DFT results

[PET-OMAD-S (machine-learned potential)] MgSn2 [R-3m]: bulk modulus = 39 GPa
[SG4] monoclinic ThAgLiRb2O4 [Cm]: bulk modulus = 49 GPa
[GGA-PBEsol] Cr2Te3Se [P21]: bulk modulus = 72 GPa
[optPBE-vdW] cubic SnFeMnV [F-43m]: bulk modulus = 198 GPa
[GGA-PBEsol] Ba3ZnO4 [R-3c]: bulk modulus = 79 GPa
[PET-MAD-S 1.6 (machine-learned potential)] triclinic In4AlP4Sb [P1]: bulk modulus = 62 GPa
[MACE-MPA-0 (machine-learned potential)] monoclinic W2SiGe3 [C2]: bulk modulus = 219 GPa
[MACE-MPA-0+D3(BJ) (machine-learned potential)] orthorhombic Bi6Ca4O13 [Amm2]: bulk modulus = 63 GPa
[PET-MAD-S 1.6+D3(BJ) (machine-learned potential)] monoclinic SrRa2SeS2 [C2/c]: bulk modulus = 47 GPa
[GGA-PBEsol] tetragonal CaNaAsO4 [I-4]: bulk modulus = 35 GPa
[vdW-DF3-opt2] orthorhombic AuSr2Sb [Amm2]: bulk modulus = 40 GPa
[rVV10] triclinic Hg2PI2 [P-1]: bulk modulus = 19 GPa
[MACE-MPA-0 (machine-learned potential)] orthorhombic Cu3Pt2Y [Imm2]: bulk modulus = 127 GPa
[MACE-MPA-0 (machine-learned potential)] rhombohedral Zr3N [R-3c]: bulk modulus = 135 GPa
[GGA-PBEsol] tetragonal TiRu5Si4 [P4/mmm]: bulk modulus = 267 GPa
[GGA-PBEsol] orthorhombic Ba5SSe4 [Immm]: bulk modulus = 41 GPa